| Compound | Theory | Shortest bond from adsorbate N to surface Ni [Å] | N-H bond length within the adsorbate [Å] | N-N bond length within the adsorbate [Å] |
|---|---|---|---|---|
| NHNH/Ni(111) adsorption system | rev-vdW-DF2 | 1.89 | 1.03 | 1.38 |